Al2PbO4 (P6322) | r²SCAN | mean electron effective mass: 0.90 electron masses
Co2P2SeS (P21) | GGA-PBEsol (remark: doubtful: two programs disagree under PBEsol) | mean electron effective mass: 1.65 electron masses
Cd4Mg2SeTe5 (P3m1) | GAM | mean electron effective mass: 0.09 electron masses
Al2CdGeN4 (I-42m) | GGA-PBEsol | mean electron effective mass: 0.23 electron masses
La2SrO4 (C2/m) | rVV10 | mean electron effective mass: 0.63 electron masses
Al2In4AsPSb4 (C2) | LAK | mean electron effective mass: 0.08 electron masses
Tl3Na2Br5 (C2/m) | GGA-PBEsol (remark: doubtful) | mean electron effective mass: 0.45 electron masses
Li2RbAs (Fm-3m) | r²SCAN | mean electron effective mass: 0.49 electron masses
FrBiCl6 (R-3) | SOGGA (remark: doubtful) | mean electron effective mass: 1.03 electron masses
Al2MgSe4 (Cccm) | LDA | mean electron effective mass: 0.14 electron masses
Li2ZrGeN2O2 (Pmm2) | r²SCAN | mean electron effective mass: 0.33 electron masses
HfNa2I6 (R-3) | TASK (remark: doubtful) | mean electron effective mass: 2.19 electron masses